Computed values

* amorphous Ga-Zn-O with Ga:Zn = 5:1, Ga atom (bonded to 5 O; 3.66 Å from the defect) at an O vacancy (charge 0; the missing O was bonded to 3 Ga; nearest metals Ga at 1.5 Å, Ga at 1.6 Å, Ga at 2.1 Å, Ga at 3.6 Å and Ga at 3.7 Å): r2SCAN meta-GGA (remark: not checked against measurements; a learned potential made the glass; with the core hole its sign may differ) Ga 1s BE shift (initial state only) vs. mean Ga BE of the defect-free film -0.28 eV, initial-state Ga 1s core-level binding energy shift relative to the same atom in the defect-free structure 0.04 eV
* In-Ga-Zn oxide (amorphous, 1:4:1 metal atomic ratio), Ga atom (bonded to 5 O; to 4 O without the defect; 3.46 Å from the defect) at an O vacancy holding two H (charge 0; as two H on metals; the missing O was bonded to 1 In, 1 Ga and 1 Zn; nearest metals Ga at 1.7 Å, Zn at 2.1 Å, In at 2.3 Å, Ga at 3.3 Å and Ga at 3.7 Å): r2SCAN meta-GGA (remark: not checked against measurements; a learned potential made the glass; with the core hole its sign may differ) Ga 1s BE shift (initial state only) vs. mean Ga BE of the defect-free film 0.19 eV, initial-state Ga 1s core-level binding energy shift relative to the same atom in the defect-free structure -0.05 eV
* amorphous In-Ga-O with In:Ga = 1:5, Ga atom (bonded to 4 O; to 5 O without the defect; 2.24 Å from the defect) at an O vacancy holding one H (charge -1; as H on metal; the missing O was bonded to 3 Ga; nearest metals Ga at 1.9 Å, Ga at 2.1 Å, Ga at 2.2 Å, Ga at 3.2 Å and Ga at 3.3 Å): r2SCAN meta-GGA (remark: not checked against measurements; a learned potential made the glass; metals trap two of the electrons, and in HSE06 such forms are almost never as stable as charge +1; without the cell's charged background, about 0.2 eV higher per unit of positive charge; with the core hole its sign may differ) Ga 1s BE shift (initial state only) vs. mean Ga BE of the defect-free film -0.09 eV, initial-state Ga 1s core-level binding energy shift relative to the same atom in the defect-free structure 0.05 eV
* amorphous In-Ga-O with In:Ga = 1:2, Ga atom (neighbours O at 1.89, 1.91, 1.92, 1.98 and 1.99 Å; nearest metal Ga at 2.94 Å), no defects, quench #6: r2SCAN meta-GGA (remark: not checked against measurements; a learned potential made the glass) Ga 1s BE shift (initial state only) vs. mean Ga BE of the defect-free film -0.53 eV
* a-InGaZnO4 cooled at a rate of 3 × 10¹² K/s, Ga atom (bonded to 5 O; to 4 O without the defect; 2.50 Å from the defect) at an O vacancy (charge +2; the missing O was bonded to 2 In and 1 Ga; nearest metals In at 2.0 Å, Ga at 2.1 Å, Ga at 2.5 Å, In at 2.7 Å and Ga at 3.3 Å): r2SCAN meta-GGA (remark: not checked against measurements; a learned potential made the glass; without the cell's charged background, about 0.2 eV higher per unit of positive charge; with the core hole its sign may differ) Ga 1s BE shift (initial state only) vs. mean Ga BE of the defect-free film 0.25 eV, initial-state Ga 1s core-level binding energy shift relative to the same atom in the defect-free structure 0.00 eV
* amorphous In-Ga oxide (In:Ga = 1:1), Ga atom (bonded to 6 O; 3.87 Å from the defect) at interstitial H (charge -1; as H on metal; nearest metals Ga at 1.5 Å, In at 2.3 Å, Ga at 3.2 Å, In at 3.3 Å and Ga at 3.3 Å): r2SCAN meta-GGA (remark: not checked against measurements; a learned potential made the glass; usually not the lowest form at this charge; without the cell's charged background, about 0.2 eV higher per unit of positive charge; with the core hole its sign may differ) Ga 1s BE shift (initial state only) vs. mean Ga BE of the defect-free film -0.16 eV, initial-state Ga 1s core-level binding energy shift relative to the same atom in the defect-free structure -0.12 eV
* amorphous Ga-Zn-O with Ga:Zn = 2:1, Ga atom (bonded to 4 O; 3.88 Å from the defect) at an O vacancy holding one H (charge +1; as H on metal; the missing O was bonded to 3 Ga; nearest metals Ga at 1.8 Å, Ga at 1.9 Å, Ga at 2.9 Å, Ga at 3.5 Å and Zn at 3.5 Å): r2SCAN meta-GGA (remark: not checked against measurements; a learned potential made the glass; without the cell's charged background, about 0.2 eV higher per unit of positive charge; with the core hole its sign may differ) Ga 1s BE shift (initial state only) vs. mean Ga BE of the defect-free film -0.17 eV, initial-state Ga 1s core-level binding energy shift relative to the same atom in the defect-free structure 0.05 eV
* amorphous Ga-Zn-O with Ga:Zn = 1:1, Ga atom (bonded to 4 O; 3.49 Å from the defect) at an O vacancy holding one H (charge +1; as H on metal; the missing O was bonded to 2 Ga and 1 Zn; nearest metals Ga at 1.6 Å, Ga at 2.0 Å, Zn at 2.5 Å, Zn at 3.1 Å and Zn at 3.3 Å): r2SCAN meta-GGA (remark: not checked against measurements; a learned potential made the glass; without the cell's charged background, about 0.2 eV higher per unit of positive charge; with the core hole its sign may differ) Ga 1s BE shift (initial state only) vs. mean Ga BE of the defect-free film 0.33 eV, initial-state Ga 1s core-level binding energy shift relative to the same atom in the defect-free structure 0.62 eV